Computed values

Calculations on thermal ALD growth of NiSi on Ni,Si-terminated NiSi (010) (b < a < c) with Ni(CO)4 as the first reactant and Si3H8 as the second (doses: 10 Pa for 2 s then 100 Pa for 10 s, with 5 s purges) with a mean-field microkinetic model on optB88-vdW//rev-vdW-DF2 (worse than guessing on published processes) (remark: this model missed its lab check; growth from the precursor alone may be false; the model has no sink for the precursor's carbon, so any that stays limits growth; saturation is unsure, as dense layers rebuild the surface; unlimited, CVD-like growth from an endless supply of gas, off the film's composition, with solid C favoured; the amount may depend on the film's assumed reach) yield a net areal density of Ni atoms added per cycle at 100 °C of 54 atoms/nm² and a net areal density of Si atoms added per cycle at 100 °C of 82 atoms/nm².